Simulation summary

Task: estimate the r2SCAN+rVV10 result for the reaction Sr-O + H2O → Sr-OH + H-O of one molecule with one Sr-O bond in amorphous phase of SrTiO3 (at one 2.76 Å bond picked for a low transition state, with the attacked Sr bonded to 7 O, and the leaving O to 2 Ti and 2 Sr at angles of 93°, 95° and 135° to the bond, in the product) (remark: a learned potential made the glass; other bonds change too; the attacked bond doesn't fully break).
Answer: partial charge of the attacked strontium from Bader analysis 1.65 e, Bader charge q(O) of the leaving atom -1.39 e, net Bader charge on the reacting molecule's O -1.37 e and Bader charge on the transferred H atom 0.62 e